Computed values

Within HSE06, the O(N) defect (site 2 of 3) in N5 Ti2 W3 [P-6m2] (1 of 20 replaced) is found to have an energy of substitution of -0.19 eV.
Within MN15, the Fe(In) defect (site 4 of 4) in In6 N1 P5 [Pmm2] (1 of 12 replaced) (remark: doubtful: the moment doesn't fit the electron count, so bands are partly filled on this k-mesh) is found to have a computed energy of the lowest unoccupied state relative to the highest occupied state of 0.000 eV, a net spin magnetization integrated over the cell of 4.5 μB and a max. atomic spin moment m_s of 3.650 μB.
A (100) slab of As1 Sc1 Sr1 [P4/nmm] (19.1 Å thick film) was studied in PBEsol, where its average DOS within approximately ±0.2 eV of the Fermi level equals 0.860 states/eV per atom.
Within PBEsol, the Ir(Co) defect in Al5 Co1 Ta1 [P4/mmm] (1 of 4 replaced) is found to have an average DOS within approximately ±0.4 eV of the Fermi level of 0.480 states/eV per atom.
Cu1 In1 S1 Se1 [P1] was studied in r²SCAN, where its ΔE_f equals -0.57 eV per atom.
Within LDA, the (110) surface of Pt4Pd4Zn [I4/mmm] (17.4 Å film) (remark: doubtful: it includes the strain energy of another functional's geometry) is found to have a surface energy of 2.30 J/m^2.
In experiments on V2O3 (monoclinic, C2/c), the optical gap is 0.66 eV (low-temperature insulating phase). V2O3 [C2/m] was studied in PBEsol, where its computed energy band gap equals 0.00 eV.
1T-PtTe2 was studied in PBEsol, where its average DOS within approximately ±0.4 eV of the Fermi level equals 0.401 states/eV per atom.
Bi1 Ni1 Sn1 [R-3m] was studied in SevenNet-l3i5 (machine-learned potential) (remark: without LO-TO splitting), where its highest phonon wavenumber at q = 0 (without LO–TO splitting) equals 182 cm-1.
Within HSE06, Cs2 Li2 Se4 Zr1 [C222] is found to have a computed max. energy gap near E_F of 3.415 eV and a computed energy of the lowest unoccupied state relative to the highest occupied state of 3.415 eV.
V15SiAl8C8 [P3m1] was studied in LAK, where its average DOS within approximately ±0.4 eV of the Fermi level equals 0.513 states/eV per atom.
Within r2SCAN+SOC, the Va(Nb)[0] defect (site 3 of 3) in C6 Nb3 V2 W1 [Pm] (supercell size: 24 atoms) is found to have an average DOS within approximately ±0.4 eV of the Fermi level of 0.366 states/eV per atom.
Within r2SCAN+rVV10, Co1 Pd3 Se6 [R-3] is found to have a volume of 19.2 Å³ per atom.
The Ga(In) defect (site 4 of 4) in As3 B1 In2 [P3m1] (1 of 16 replaced) was studied in r²SCAN, where its energy of substitution equals -0.40 eV.
Within vdW-DF3-opt2, the (110) surface of Hf2NbGe [P4/mmm] (9.8 Å film) is found to have a computed energy band gap of 0.00 eV.
Within r2SCAN+SOC, the Pb(Sb) defect in half-Heusler ZrRuSb (12.5% Pb doping) is found to have an average DOS within approximately ±0.4 eV of the Fermi level of 1.059 states/eV per atom.
Within r²SCAN, a (010) slab of Co1 Si2 Zr2 [C2/m] (7.7 Å thick film) is found to have an average DOS within approximately ±0.2 eV of the Fermi level of 0.844 states/eV per atom.
The C(i)[0] defect in Cu1 Ti3 [Pm-3n] (32-site supercell, μ_Ti at the Ti-rich limit) was studied in HSE06 (remark: doubtful: it includes the strain energy of another functional's geometry), where its E_f equals 0.21 eV.
Within PBEsol, B1 Ge1 Na1 O4 [I-4] is found to have a volume of 11.5 Å³ per atom.
Within PBEsol, S2 Sn3 Te2 [C2/m] is found to have a shortest interatomic contact of 2.640 Å.
As measured, undoped SiO2 (phase not stated) has a band gap of 9.0 eV (indirect). Te substituting for Si in β-cristobalite SiO2 [I-42d] (1 in 8) was studied in DD-r2SCANH, where its computed max. energy gap near E_F equals 8.235 eV and its computed energy of the lowest unoccupied state relative to the highest occupied state equals 8.235 eV.
Within r2SCAN+SOC, a (11-20) slab of Ga2 Pt2 Sc1 Sr1 [P-3m1] (8.8 Å thick film) is found to have a computed energy band gap of 0.00 eV.
Within MACE-MPA-0 (machine-learned potential), Cd6 O1 S5 [R3] is found to have a ΔE_f of -0.71 eV per atom.
In the lab, O2 Zr1 (monoclinic, P21/c) shows a mean surface energy of 3.4 J/m² (surface enthalpy, anhydrous surface, averaged over facets, calorimetry on nanoparticles). A (010) slab of O2 Zr1 [C2/m] (7.4 Å thick film) was studied in rigid-ion Morse (force field), where its surface energy equals 2.40 J/m^2.